Calculated properties

m-hafnium oxide, pair made of magnesium substituting for hafnium and copper in an interstitial position (Mg_Hf–Cu_i), charge +2, spin 1/2, about C1 symmetry, nucleus: Hf with 7 O at 2.03 to 2.26 Å, 2.12 Å from the atom with the most spin by hybrid DFT (HSE06) (remark: hardly checked against measurements for such a metal; the isotropic part lacks core polarization) => isotropic ¹⁷⁷Hf hyperfine coupling a -20.8 MHz, axial ¹⁷⁷Hf hyperfine coupling b (A∥ = a + 2b) -0.67 MHz